Task: estimate the DFT-PBE result for orthorhombic TiWO5 (space group Pmn21, #31) ((010) biaxial strain, ε = -1%).
Answer: energy difference ΔE with respect to the unstrained lattice 3.006 meV per atom and mean in-plane stress (negative in compression) -3.597 GPa

Q: What does GFN1-xTB (tight binding) give for monoclinic InGa5N6 (space group Cm, #8) (+4.5% (001) biaxial strain, out-of-plane dimension fixed)?
A: The energy difference ΔE with respect to the unstrained lattice is 33.85 meV per atom and the mean in-plane stress (negative in compression) is 8.017 GPa.

Q: What does CHGNet 0.3.0 (machine-learned potential) give for AsTe (space group Fm-3m) (+2.4% uniaxial strain along [111], other dimensions held)?
A: The energy difference ΔE with respect to the unstrained lattice is 3.991 meV per atom and the uniaxial stress σ (positive in tension) is 1.542 GPa.

Q: What does DFT-PBEsol give for cubic NaI (space group Fm-3m, #225) ((110) biaxial strain, ε = +0.8%)?
A: The energy difference ΔE with respect to the unstrained lattice is 0.145 meV per atom and the mean in-plane stress (negative in compression) is 0.245 GPa.

Task: estimate the DFT (LDA) result for cubic CsTlCl3 (space group Fm-3m, #225) (-1% [110] uniaxial strain).
Answer: energy difference ΔE with respect to the unstrained lattice 0.133 meV per atom and uniaxial stress σ (positive in tension) -0.130 GPa

Task: estimate the SevenNet-0 (machine-learned potential) result for B2 MgAg (space group Pm-3m) (-1.5% biaxial strain in the (111) plane).
Answer: energy difference ΔE with respect to the unstrained lattice 2.775 meV per atom and mean in-plane stress (negative in compression) -1.625 GPa

Q: What does revTPSS give for orthorhombic ordered Cd0.5Hg0.5Se0.5Te0.5 (space group Pmm2, #25) (shear strain of +5.4% between the [001] and [010] directions)?
A: The energy difference ΔE with respect to the unstrained lattice is 5.108 meV per atom and the shear component of the stress tensor is 0.948 GPa.

Q: What does DFT-PBEsol give for tetragonal NaCuSe (space group P4/nmm, #129) (+2% [110] uniaxial strain)?
A: The energy difference ΔE with respect to the unstrained lattice is 0.860 meV per atom and the uniaxial stress σ (positive in tension) is 0.779 GPa.

Task: estimate the DFT-PBEsol result for cubic ordered Al0.25Ga0.75P (space group P-43m, #215) ((001) biaxial strain, ε = -1.5%).
Answer: energy difference ΔE with respect to the unstrained lattice 4.183 meV per atom and mean in-plane stress (negative in compression) -2.164 GPa

Q: What does PET-MAD-S 1.6 (machine-learned potential) give for tetragonal SrLaGaO4 (space group I4mm, #107) ((100) biaxial strain, ε = -0.5%)?
A: The energy difference ΔE with respect to the unstrained lattice is 0.572 meV per atom and the mean in-plane stress (negative in compression) is -1.402 GPa.

Q: What does DFT-PBE give for In5GaAlN7 (space group R3m) (+2.4% biaxial strain in the (0001) plane, other dimensions held)?
A: The energy difference ΔE with respect to the unstrained lattice is 15.56 meV per atom and the mean in-plane stress (negative in compression) is 6.743 GPa.

Task: estimate the SevenNet-0+D3(BJ) (machine-learned potential) result for tetragonal ordered Hf0.5Zr0.5O2 (space group P-4m2, #115) (shear strain of +1.12% between the [110] and [001] directions).
Answer: energy difference ΔE with respect to the unstrained lattice 0.049 meV per atom and shear component of the stress tensor 0.130 GPa

Task: estimate the PET-MAD-S 1.6 (machine-learned potential) result for orthorhombic NaIO2F2 (space group Cmcm, #63) ((010) biaxial strain, ε = +2.4%).
Answer: energy difference ΔE with respect to the unstrained lattice 4.675 meV per atom and mean in-plane stress (negative in compression) 1.861 GPa

Task: estimate the DFT-PBE result for cristobalite-type BPO4 (space group I-4) (+0.5% uniaxial strain along [100]).
Answer: energy difference ΔE with respect to the unstrained lattice -0.010 meV per atom and uniaxial stress σ (positive in tension) 0.580 GPa

Task: estimate the DFT-PBEsol result for orthorhombic ordered Ge1.5Si1.5N4 (space group Imm2, #44) (+3% (001) biaxial strain, out-of-plane dimension fixed).
Answer: energy difference ΔE with respect to the unstrained lattice 28.78 meV per atom and mean in-plane stress (negative in compression) 15.95 GPa

Q: What does MACE-MPA-0 (machine-learned potential) give for hexagonal Zr4Al3C6 (space group P63/mmc, #194) (-1.5% [0001] uniaxial strain)?
A: The energy difference ΔE with respect to the unstrained lattice is 2.809 meV per atom and the uniaxial stress σ (positive in tension) is -4.802 GPa.

Task: estimate the PBE+D3(BJ) result for rhombohedral LuTlPI (space group R3m, #160) ((0001) biaxial strain, ε = -1.2%).
Answer: energy difference ΔE with respect to the unstrained lattice 2.212 meV per atom and mean in-plane stress (negative in compression) -0.982 GPa

Task: estimate the PET-MAD-S 1.6 (machine-learned potential) result for Ge9C (space group Cm) (+3% biaxial strain in the (010) plane).
Answer: energy difference ΔE with respect to the unstrained lattice 17.99 meV per atom and mean in-plane stress (negative in compression) 4.513 GPa

Q: What does EAM (force field) give for orthorhombic Fe3CoPt4Ni4 (space group Pmm2, #25) (+2% [100] uniaxial strain, lateral dimensions fixed)?
A: The energy difference ΔE with respect to the unstrained lattice is 3.562 meV per atom and the uniaxial stress σ (positive in tension) is 4.689 GPa.

Q: What does PBE+D4 give for BN (space group F-43m) (+1.5% uniaxial strain along [111])?
A: The energy difference ΔE with respect to the unstrained lattice is 3.809 meV per atom and the uniaxial stress σ (positive in tension) is 14.12 GPa.

Task: estimate the DFT-PBEsol result for rhombohedral B6O (space group R-3m, #166) (+1.6% [1-100] uniaxial strain, lateral dimensions fixed).
Answer: energy difference ΔE with respect to the unstrained lattice 3.270 meV per atom and uniaxial stress σ (positive in tension) 9.242 GPa

Task: estimate the DFT-PBE result for L12 Pt3Ga (+3% [001] uniaxial strain) (remark: doubtful).
Answer: energy difference ΔE with respect to the unstrained lattice 7.814 meV per atom

Task: estimate the DFT-PBE result for PbFCl-type BaFBr (+2.4% [110] uniaxial strain).
Answer: energy difference ΔE with respect to the unstrained lattice 2.188 meV per atom and uniaxial stress σ (positive in tension) 1.079 GPa

Q: What does GFN1-xTB (tight binding) give for Co3NiSi8 (space group I4/mmm) (+0.75% biaxial strain in the (001) plane)?
A: The energy difference ΔE with respect to the unstrained lattice is 0.698 meV per atom and the mean in-plane stress (negative in compression) is 1.096 GPa.